Formula  System  Theory  Remark  Activation barrier (from the adsorbed state) [eV]  Transition-state energy (relative to the separated reactants) [eV]  Reverse barrier (from the adsorbed products) [eV]  Overall barrier (largest rise from any state to a later one, desorption included) [eV]
α-cristobalite SiO2(101) with 4.9 single silanols per nm²  reaction Y-O-H* + Sn(NMe2)4 → Y-O-Sn(NMe2)3* + HNMe2 (next cycle's ligand exchange; following O-H* + YCp3 → O-Y(C5H5)2* + CpH and then O-Y(C5H5)2* + H2O → O-Y(C5H5)(OH)* + CpH and then O-Y(C5H5)(OH)* + H2O → O-Y(OH)2* + CpH; the grafted Y is bonded to three O and one OH of the surface), 1.63 nm² cell  RPBE//r2SCAN+rVV10  r2SCAN+rVV10 missed its lab check on barriers; a barrierless path may exist; a surface group had already gained or lost an atom, unlike in the equation; the starting fragment isn't quite the equation's  0.36  0.31  0.25  0.36